1. C2Hf4NZn (R-3m, no. 166): r²SCAN computed band gap 0.0 eV
2. FeO2Rb (Pna2_1, no. 33): r2SCAN+U computed band gap 3.7 eV